First-principles data

When InGa3Al2N6 [P31m] is calculated with DFT-HSE06, the electron effective mass is 0.23 m_e.
When Al2CO [I-42d] is calculated with rVV10, the electron effective mass is 0.38 m_e.
We ran HSE12 on orthorhombic InTiF5 [Imm2] (remark: doubtful) and found that its electron effective mass is 3.14 m_e.
When cubic NbCoPb [F-43m] is calculated with HISS, the electron effective mass is 0.68 m_e.
We ran DFT-r2SCAN on monoclinic Cu4Hg2Si2Te3S5 [Pm] (remark: doubtful: the gap is so narrow that the bands may be inverted) and found that its electron effective mass is 0.16 m_e.
When orthorhombic Cs2ZnSi [Cmcm] is calculated with DFT-r2SCAN (remark: doubtful), the electron effective mass is 0.49 m_e.
We ran DFT-PBEsol on monoclinic HfTiNi2SiGe [Cm] (remark: doubtful) and found that its electron effective mass is 0.74 m_e.
We ran r2SCAN+rVV10 on Ga2TeSe [Pnma] (remark: doubtful: the cells may be in different spin or electronic states, so their differences needn't come from the stated change) and found that its electron effective mass is 0.22 m_e.
We ran DFT-PBEsol on AlGa3Ti2O10 [Cm] and found that its electron effective mass is 1.60 m_e.
We ran r2SCAN+rVV10 on monoclinic Be2Ge2PSbAs2 [C2] and found that its electron effective mass is 0.32 m_e.
We ran r2SCAN+D3(BJ) on monoclinic ZrW2O8 [C2/m] and found that its electron effective mass is 0.82 m_e.
We ran DFT-HSE06 on cubic Lu4C3 [I-43d] and found that its electron effective mass is 0.23 m_e.
We ran DFT-PBEsol on monoclinic CsGaSe2 [C2/c] (remark: doubtful) and found that its electron effective mass is 0.62 m_e.
When monoclinic InGa3Al2P6 [C2] is calculated with BEEF-vdW, the electron effective mass is 0.20 m_e.
When monoclinic Ga2TeS [P2/m] is calculated with rev-vdW-DF2 (remark: doubtful: the gap is so narrow that the bands may be inverted), the electron effective mass is 0.13 m_e.
When a two-dimensional structure of monoclinic ZrSn3S7Se [Pm] (1 layer) is calculated with HISS, the electron effective mass is 0.33 m_e.